Simulation summary

crystal & symmetry & functional & electronic DOS in a window of about ±0.4 eV centered on the Fermi energy [states/eV per atom] \\
\hline
tetragonal V$_{2}$Se & No. 129 & rev-vdW-DF2 & 0.812 \\